DFT results

Task: estimate the DFT (r2SCAN) result for an O atom (bonded to 1 In, 1 Ga and 1 Zn; 2.85 Å from the defect) at an O vacancy (charge +2; the missing O was bonded to 1 In, 1 Ga and 2 Zn; nearest metals Ga at 1.9 Å, In at 2.1 Å, Zn at 2.5 Å, Zn at 2.5 Å and In at 3.7 Å) in amorphous InGaZnO4 cooled from the melt at 3 K/ps (remark: such values missed their lab check; a learned potential made the glass).
Answer: quadrupole coupling C_Q of ¹⁷O 4.95 MHz and field-gradient asymmetry η 0.50

Q: What does DFT (r2SCAN) give for an O atom (bonded to 3 In and 1 Ga; 2.77 Å from the defect) at interstitial H (charge -1; as H on metal; nearest metals Zn at 1.6 Å, In at 2.1 Å, In at 2.9 Å, In at 3.0 Å and In at 3.1 Å) in amorphous In-Ga-Zn-O (In:Ga:Zn = 4:2:3) (remark: such values missed their lab check; a learned potential made the glass; usually not the lowest form at this charge)?
A: The quadrupole coupling C_Q of ¹⁷O is 2.00 MHz and the field-gradient asymmetry η is 0.65.

Task: estimate the DFT (r2SCAN) result for an O atom (bonded to 2 In, 1 Ga and 1 Zn; 3.99 Å from the defect) at interstitial H (charge -1; as H on metal; nearest metals Ga at 1.8 Å, In at 2.0 Å, Ga at 2.8 Å, Ga at 3.0 Å and Ga at 3.2 Å) in amorphous In-Ga-Zn-O (In:Ga:Zn = 2:3:1) (remark: such values missed their lab check; a learned potential made the glass; usually not the lowest form at this charge).
Answer: quadrupole coupling C_Q of ¹⁷O -3.44 MHz and field-gradient asymmetry η 0.45

Task: estimate the DFT (r2SCAN) result for an O atom (bonded to 1 In, 2 Ga and 1 Zn; 2.65 Å from the defect) at interstitial H (charge -1; as H on metal; nearest metals Zn at 1.6 Å, In at 2.1 Å, Ga at 2.7 Å, Zn at 2.8 Å and In at 3.2 Å) in amorphous In-Ga-Zn oxide (In:Ga:Zn = 2:1:1) (remark: such values missed their lab check; a learned potential made the glass; usually not the lowest form at this charge; the sign means little, as η is near 1).
Answer: quadrupole coupling C_Q of ¹⁷O -3.29 MHz and field-gradient asymmetry η 0.96

Q: What does DFT (r2SCAN) give for an O atom (bonded to 2 In and 2 Zn; 3.57 Å from the defect) at an O vacancy holding two H (charge 0; as two H on metals; the missing O was bonded to 1 In and 3 Zn; nearest metals Zn at 1.9 Å, Zn at 2.1 Å, In at 2.1 Å, Zn at 2.8 Å and Zn at 3.3 Å) in amorphous In-Ga-Zn-O (In:Ga:Zn = 3:1:1) (remark: such values missed their lab check; a learned potential made the glass)?
A: The quadrupole coupling C_Q of ¹⁷O is -1.60 MHz and the field-gradient asymmetry η is 0.67.

Task: estimate the DFT (r2SCAN) result for an O atom (bonded to 2 In and 1 Zn; 3.61 Å from the defect) at an O vacancy (charge 0; the missing O was bonded to 1 Ga and 2 Zn; nearest metals Ga at 1.5 Å, Zn at 1.6 Å, Zn at 1.7 Å, Zn at 3.2 Å and Ga at 3.3 Å) in amorphous In-Ga-Zn-O (In:Ga:Zn = 1:1:2) (remark: such values missed their lab check; a learned potential made the glass).
Answer: quadrupole coupling C_Q of ¹⁷O 5.26 MHz and field-gradient asymmetry η 0.57

Q: What does r²SCAN with semicore states give for an O atom (bonded to 2 Ga and 1 Zn at 1.84 to 2.02 Å) in amorphous In-Ga-Zn-O (In:Ga:Zn = 3:1:2) (defect-free, quenched sample 6) (remark: such values missed their lab check; a learned potential made the glass)?
A: The quadrupole coupling C_Q of ¹⁷O is -3.01 MHz.

Task: estimate the LAK on r²SCAN geometries result for an O atom (bonded to 3 In; 3.14 Å from the defect) at an O vacancy holding two H (charge +2; as one H on metal and a hydroxyl; the missing O was bonded to 1 In and 2 Ga; nearest metals Ga at 1.7 Å, Ga at 2.2 Å, In at 2.4 Å, In at 3.2 Å and Ga at 3.4 Å) in amorphous In-Ga oxide (In:Ga = 3:1) (remark: such values missed their lab check; a learned potential made the glass; includes a lasting rearrangement of the glass).
Answer: quadrupole coupling C_Q of ¹⁷O 5.60 MHz